| Formula | Space group | Method | Result |
|---|---|---|---|
| intermetallic Ta$_{6}$Nb$_{3}$Zn | P2$_{1}$/m | r2SCAN | density of electronic states at ε$_{F}$ 0.98 per eV per atom |
| intermetallic FePd$_{6}$Cu | P4/mmm | r2SCAN | average interband ε₂ between 800 and 2500 nm 45 |
| MnNiPtAl | I-4m2 | r2SCAN | DOS at E$_{F}$ with SOC 0.32 per eV per atom; cohesive energy per atom with spin-orbit coupling (SOC) 4.84 eV atom⁻¹ |
| BiMg$_{2}$SbO$_{6}$ | R3 | r2SCAN | K$_{0}$ 135 GPa |